Calculated properties

1. monoclinic strontium pyrotantalate (space group C2/m): PBEsol transverse acoustic velocity v_T in polycrystalline form 2.149 km s⁻¹, elastic Debye temperature θ_D 277.2 K
2. orthorhombic BeZn3Se2Te2 (space group Pmm2): PBEsol transverse acoustic velocity v_T in polycrystalline form 2.321 km s⁻¹, elastic Debye temperature θ_D 268.8 K
3. orthorhombic Ca2Mg4PdPt3 (space group Amm2): PET-OMat-S (machine-learned potential) transverse acoustic velocity v_T in polycrystalline form 1.827 km s⁻¹, elastic Debye temperature θ_D 221.4 K
4. monoclinic Fr2Ag5AuS4 (space group C2/m): PBEsol transverse acoustic velocity v_T in polycrystalline form 1.102 km s⁻¹, elastic Debye temperature θ_D 116.3 K